Computed values

With DFT-HSE06, we obtain for monoclinic AsCoCrO5 (C2/c) a total magnetic moment per atom of 0.0 μB per atom.
With DFT-r2SCAN, we obtain for Fe3As (Fm-3m) (remark: the magnetic order is undecided) a total magnetic moment per atom of 1.9 μB per atom.
With DFT-r2SCAN, we obtain for hexagonal O7P2Si (P63/m) a total magnetic moment per atom of 0.0 μB per atom.
With DFT-r2SCAN, we obtain for tetragonal LuO4V (P4/nbm) a total magnetic moment per atom of 0.0 μB per atom.
Calculations on tetragonal Al2Ge3Os3 (P-4n2) with DFT-r2SCAN yield a total magnetic moment per atom of 0.0 μB per atom.
Calculations on Mo2FeB2 (P4/mbm) with DFT-PBE yield a total magnetic moment per atom of 0.0 μB per atom.
With r²SCAN+rVV10, we obtain for orthorhombic BiCl4La3O4 (Amm2) a total magnetic moment per atom of 0.0 μB per atom.
With r²SCAN+U, we obtain for rhombohedral FeLaO3Sr (R-3m) a total magnetic moment per atom of 0.0 μB per atom.
With DFT-r2SCAN, we obtain for LaIr2Be2 (I4/mmm) a total magnetic moment per atom of 0.0 μB per atom.
Calculations on orthorhombic CuMn2Te4Tl (Imma) with r²SCAN+rVV10 yield a total magnetic moment per atom of 1.0 μB per atom.
Calculations on rhombohedral BLa3O6 (R-3) with DFT-r2SCAN yield a total magnetic moment per atom of 0.0 μB per atom.
With DFT-r2SCAN, we obtain for monoclinic HfO6ReSr2 (P21/c) a total magnetic moment per atom of 0.0 μB per atom.
With r²SCAN+U+rVV10, we obtain for monoclinic Br6RbVW (P21/m) a total magnetic moment per atom of 0.0 μB per atom.
Calculations on orthorhombic PbPtSe (Pca21) with r²SCAN+rVV10 yield a total magnetic moment per atom of 0.0 μB per atom.
Calculations on triclinic FNi2O4P (P-1) with r²SCAN+U yield a total magnetic moment per atom of 0.0 μB per atom.
With DFT-HSE06, we obtain for trigonal As3CeLa2 (P-3m1) a total magnetic moment per atom of 0.2 μB per atom.
Calculations on rhombohedral CMnO3 (R3) with DFT-HSE06 yield a total magnetic moment per atom of 0.0 μB per atom.
With r²SCAN+rVV10, we obtain for Cs2VCl6 (I4/mmm) (remark: the magnetic order is undecided) a total magnetic moment per atom of 0.0 μB per atom.
Calculations on Na3ScO2(N3)2 (R-3m) with r²SCANh yield a total magnetic moment per atom of 0.0 μB per atom.
With r²SCAN+rVV10, we obtain for trigonal C3FGe (P-3m1) a total magnetic moment per atom of 0.0 μB per atom.
With DFT-r2SCAN, we obtain for rhombohedral Li4MgN2 (R-3m) a total magnetic moment per atom of 0.0 μB per atom.
Calculations on orthorhombic Cl2Co2O5Sr3 (Fmmm) with r²SCAN+U yield a total magnetic moment per atom of 0.0 μB per atom.
Calculations on Cs2MnSnTe4 (Fddd) with DFT-PBE yield a total magnetic moment per atom of 0.0 μB per atom.
Calculations on hexagonal BaPtTe (P63/mmc) with DFT-r2SCAN yield a total magnetic moment per atom of 0.0 μB per atom.
With DFT-r2SCAN, we obtain for orthorhombic AuLuSc (Pnma) a total magnetic moment per atom of 0.0 μB per atom.
Calculations on monoclinic Fe2Na2NiO5 (P21/m) with r²SCAN+U (remark: the magnetic order is undecided) yield a total magnetic moment per atom of 0.2 μB per atom.
With r²SCAN+U, we obtain for rhombohedral FeLi2O3 (R3) a total magnetic moment per atom of 0.0 μB per atom.
With DFT-r2SCAN, we obtain for cubic InMgRh2 (Fm-3m) a total magnetic moment per atom of 0.0 μB per atom.
Calculations on Lu2PtAl3 (P63/mmc) with DFT-r2SCAN yield a total magnetic moment per atom of 0.0 μB per atom.
With DFT-r2SCAN, we obtain for orthorhombic Cl2Li6Si (Immm) a total magnetic moment per atom of 0.0 μB per atom.
With r²SCAN+U, we obtain for monoclinic Ca2O4V (P21/c) (remark: the magnetic order is undecided) a total magnetic moment per atom of 0.1 μB per atom.
Calculations on monoclinic ClGdI2 (C2/m) with r²SCAN+rVV10 yield a total magnetic moment per atom of 0.0 μB per atom.